Task: estimate the DFT (r2SCAN) result for gold in an interstitial position (Au_i) in Si2ON2 (disilicon dinitride oxide) (Cmc2_1, orthorhombic) (remark: this charge state isn't settled).
Answer: gold Bader net charge at a total defect charge of -3 -0.72 e